First-principles data

Ba2TmCu3O7 in Pmmm, (011) surface, ending in half a plane of Ba over Cu and, on the other side, ending in half a plane of Ba over O by r²SCAN => mean surface energy 1.14 J/m², mean tensile surface stress averaged over directions 1.8 N/m
Sr2Ti2O5 (011) in Imma, terminated by half a layer of Ti over O, Sr, TiO2, O, Sr and TiO2 by r²SCAN => mean surface energy 1.17 J/m², mean tensile surface stress averaged over directions 0.5 N/m
Ru2FeSi in Fm-3m, (100) surface, ending in 2 Ru over FeSi and, on the other side, ending in FeSi over 2 Ru by r²SCAN => mean surface energy 3.01 J/m², mean tensile surface stress averaged over directions 2.7 N/m
LaCo3Ga2 (10-10) in P6/mmm, terminated by 2 Co over 2 Ga and, on the other side, terminated by LaCoGa2 over 2 Co by r²SCAN => mean surface energy 1.47 J/m², mean tensile surface stress averaged over directions 0.6 N/m